Simulation summary

Nb2RuSi2 (space group C2/m, #12) by r2SCAN meta-GGA -> unit-cell edge length a 8.610 Å, unit-cell edge length b 8.610 Å, c lattice constant 4.082 Å
SrMg2Pt (space group R3m) by r2SCAN meta-GGA -> unit-cell edge length a 4.635 Å, c lattice constant 16.99 Å, density ρ 5.223 g/cm³, average nearest-neighbor distance 2.836 Å, shortest nearest-neighbor distance 2.681 Å
CsThS2F (space group P21/m, #11) by HSE06 hybrid DFT -> unit-cell edge length a 8.457 Å, unit-cell edge length b 4.204 Å, c lattice constant 9.467 Å, density ρ 4.643 g/cm³, average nearest-neighbor distance 2.588 Å, ∠(a, c) of the conventional cell 107.8 deg
wolframite-type MgMoO4 (space group P2/c), Na substituting for Mo, 1 in 4 by HSE06 hybrid DFT -> unit-cell edge length a 4.781 Å, unit-cell edge length b 5.858 Å, c lattice constant 5.065 Å, average distance from the impurity site to the 4 nearest atoms 2.262 Å, lattice volume change on a per-atom basis 8.900 %
CsNaPH (space group P3m1, #156) by HSE06 hybrid DFT -> unit-cell edge length a 5.105 Å, c lattice constant 4.908 Å, density ρ 2.817 g/cm³, average nearest-neighbor distance 2.240 Å, shortest nearest-neighbor distance 1.441 Å
IrRhZnGa (space group F-43m) by r2SCAN meta-GGA -> unit-cell edge length a 5.997 Å, density ρ 13.25 g/cm³, average nearest-neighbor distance 2.597 Å, shortest nearest-neighbor distance 2.597 Å
monoclinic indium germanate, silicon-for-germanium substitution (Si_{Ge}), 10% Si by HSE06 hybrid DFT -> unit-cell edge length a 6.655 Å, unit-cell edge length b 8.831 Å, c lattice constant 4.928 Å, average distance from the impurity site to the 4 nearest atoms 1.633 Å, lattice volume change on a per-atom basis -0.911 %
rhombohedral bismuth ferrite (space group R3c, #161), cobalt-for-iron substitution (Co_{Fe}), 1 in 6 by r2SCAN meta-GGA -> unit-cell edge length a 5.564 Å, c lattice constant 13.80 Å, average distance from the impurity site to the 6 nearest atoms 2.029 Å, lattice volume change on a per-atom basis -0.582 %
Mo2S3Se (space group R3m, #160), arsenic-for-selenium substitution (As_{Se}) (site 1 of 2), 1 in 6 by r²SCAN+D3(BJ) -> unit-cell edge length a 3.209 Å, c lattice constant 73.88 Å, average distance from the impurity site to the 3 nearest atoms 2.527 Å, lattice volume change on a per-atom basis -0.847 %
strontium tungstate (SrWO4) (space group C2/c, #15), gallium-for-tungsten substitution (Ga_{W}), 1 in 4 by r2SCAN meta-GGA -> unit-cell edge length a 7.676 Å, unit-cell edge length b 12.00 Å, c lattice constant 5.428 Å, average distance from the impurity site to the 4 nearest atoms 1.845 Å, lattice volume change on a per-atom basis 0.582 %
MoSSe, P substituting for Se in a sheet, 1 in 12 by r2SCAN meta-GGA -> unit-cell edge length a 3.253 Å, unit-cell edge length b 5.634 Å, out-of-plane distance between the outermost atoms 3.385 Å, average distance from the impurity site to the 3 nearest atoms 2.377 Å, relative change in area per atom 0.254 %
NbW3Se8 (space group Pmm2, #25), iodine-for-selenium substitution (I_{Se}) (site 2 of 4), 1 in 16 by r²SCAN+D3(BJ) -> unit-cell edge length a 3.350 Å, c lattice constant 5.806 Å, average distance from the impurity site to the 3 nearest atoms 2.747 Å, lattice volume change on a per-atom basis -0.059 %
Ta2NbCN2 (space group Cm, #8), tungsten-for-tantalum substitution (W_{Ta}) (site 2 of 4), 1 in 12 by r2SCAN meta-GGA -> unit-cell edge length a 7.699 Å, unit-cell edge length b 2.975 Å, c lattice constant 11.77 Å, average distance from the impurity site to the 6 nearest atoms 2.219 Å, lattice volume change on a per-atom basis -0.473 %
Mg3CdTe4 (space group P-4m2, #115), selenium-for-tellurium substitution (Se_{Te}) (next to 2 Cd and 2 Mg), 1 in 16 by r2SCAN meta-GGA -> unit-cell edge length a 4.573 Å, c lattice constant 12.88 Å, average distance from the impurity site to the 4 nearest atoms 2.656 Å, lattice volume change on a per-atom basis -1.390 %
GdNi7O12 (space group Im-3, #204), tin-for-nickel substitution (Sn_{Ni}) (6-fold site), 1 in 14 by DFT (PBEsol) -> unit-cell edge length a 7.177 Å, average distance from the impurity site to the 6 nearest atoms 2.028 Å, lattice volume change on a per-atom basis 3.068 %
Ge4SSe3 (space group P21/m, #11) by r²SCAN+rVV10 -> unit-cell edge length a 9.028 Å, unit-cell edge length b 3.758 Å, c lattice constant 10.91 Å